1. N_O in a-InGaZnO₄ (cooling rate 270 K/ps), O site originally coordinated by Ga (1.89 Å) and three Zn (2.04, 2.04 and 2.10 Å): HSE06 (relaxed in HSE06) (remark: a learned potential made the glass; not checked against measurements, and a related check on crystals missed; one site in one model; may include the glass's own relaxation) (0/+) charge transition level below the CBM 0.48 eV, (−/0) charge transition level below the CBM 0.92 eV, (−/+) charge transition level above the VBM 1.75 eV, (0/+) charge transition level above the VBM 1.97 eV, (−/0) charge transition level above the VBM 1.53 eV